Simulation summary

Ru2CuZn [P4mm] / r2SCAN+rVV10 / Debye temperature (elastic): 455.3 K
Pb3SnTe4 [C2/m] / DFT-PBEsol / Debye temperature (elastic): 194.8 K
Pb3S2Br2 [C2/m] / DFT-PBEsol / Debye temperature (elastic): 111.1 K
LaYGa2 [P4/mmm] / HISS / Debye temperature (elastic): 281.1 K
Al6Pt5Ru [No. 12] / MACE-MPA-0 (machine-learned potential) / Debye temperature (elastic): 309.8 K
CdZnPd4Ca4 [No. 12] / DFT-PBEsol / Debye temperature (elastic): 263.6 K
GaZnPdRu [No. 216] / DFT-PBEsol / Debye temperature (elastic): 400.2 K
AlSiCN [No. 156] / DFT-r2SCAN / Debye temperature (elastic): 1054 K